Calculated properties

DFT-r2SCAN gives HfZrO4 in P-4m2 an energy of formation of -3.76 eV per atom.

DFT-r2SCAN gives Sc2Hf2ZrSi3 in Cmcm an energy of formation of -0.79 eV per atom.

r2SCAN+rVV10 gives La₆SnTe₇ in R3 a shear modulus of 31 GPa and a Young's modulus of 79 GPa.

DFT-HSE06 gives K₆NaCu₇Te₇ in P6₃/m a calculated band gap of 1.69 eV.

DFT-r2SCAN gives the (010) surface plane of BaSi in Cmcm a surface energy of 0.30 J/m².

DFT-r2SCAN predicts that BaNbTcO₇ in R-3 has a volume of 15.4 Å³ per atom.

DFT-r2SCAN gives Li₃Zn₂Be₂Al₃S₁₀ in Pna2₁ a density of 2.57 g/cm³, an energy above competing phases of 20 meV/atom and a cohesive energy of 4.08 eV/atom.

DFT-r2SCAN predicts that the (102) surface plane of Zn₄Po₃Se in I-42m has an ionization potential of 5.09 eV.

DFT-r2SCAN predicts that the (2-1-13) surface plane of BaW₆O₁₂ in R-3 has a surface energy of 1.49 J/m².

DFT-r2SCAN predicts that CuAl₃PN₅ in P2₁ has a density of 4.04 g/cm³, an energy above competing phases of 16 meV/atom and a cohesive energy of 5.31 eV/atom.

the study of a defect (r2SCAN, against HSE06's band edges) gives a Hᵢ center in Bi₃NbO₇ in C222₁ a defect's formation energy in mid-gap, under the growth that favours it of 0.03 eV.

DFT-r2SCAN gives the (11-20) surface plane of TiVMoN₃ in R3 a surface energy of 3.11 J/m².